| crystal | system | method | remark | binding energy (positive if bound) relative to interstitial H 5.3 Å into the amorphous SiO2 (Fermi level at the VBM of Si) [eV] | binding energy (positive if bound) relative to interstitial H 5.3 Å into the amorphous SiO2 (Fermi level at mid-gap of Si) [eV] | binding energy (positive if bound) relative to interstitial H 5.3 Å into the amorphous SiO2 (Fermi level at the CBM of Si) [eV] |
|---|---|---|---|---|---|---|
| a Si dangling bond (backed by three O) with added H near the interface of SiO2 on Si(001) (model 2) | 2.6 Å into the amorphous SiO2 from interface 1 | DFT (r2SCAN) | one site in one model; a lower structure may be missing; the same calculation in HSE06 missed its lab check | 3.13 | 3.51 | 3.50 |